compound & symmetry & system & functional & remark & substitutional energy [eV] \\
\hline
PbHgNaSb & F4̄3m & Sn substitutional on Sb, 1 in every 8 substituted & LDA & doubtful: it includes the strain energy of another functional's geometry & 0.17 \\
AlAg₆Mg & P4/mmm & Hg substitutional on Al, 1 in every 4 substituted & HSE06 & - & 0.20 \\
NbSe₂ & P6₃/mmc & Y substitutional on Nb (site 2 of 2), 1 in every 12 substituted & rVV10 & - & -0.67 \\
CuPd₅As & P4/mmm & Ge substitutional on As, 1 in every 4 substituted & PBEsol & - & -0.10 \\
Sr2YAg2 & P4/mbm & Au substituting for Ag, 1 in 12 & r2SCAN & - & -1.22 \\
Cd₄MgS₂Se₃ & Cm & In substitutional on Cd (site 2 of 4), 1 in every 12 substituted & PBEsol & doubtful & 0.74 \\
NbCu₃Se₃Te & R3m & Sb substitutional on Te, 1 in every 4 substituted & vdW-DF-C09 & - & 1.45 \\
SnZnCu₂S₄ & I4̄ & P substitutional on S, 1 in every 16 substituted & HSE06 & - & 1.81 \\